With RPBE, we obtain for a single Ir adatom on a 1-ML pseudomorphic Ir film on Ru(0001) (remark: not checked against measurements; the added element's arrangement is assumed) a minimum activation energy for surface diffusion by hopping of 0.354 eV. Calculations on a single W self-adatom on W(110) under 3% biaxial tension with RPBE (remark: not checked against measurements) yield a minimum activation energy for surface diffusion by hopping of 0.964 eV. Calculations on a single Mo adatom on Cu(111) with Ge in a quarter of its top layer with RPBE (remark: not checked against measurements; the added element's arrangement is assumed) yield a minimum activation energy for surface diffusion by hopping of 0.123 eV.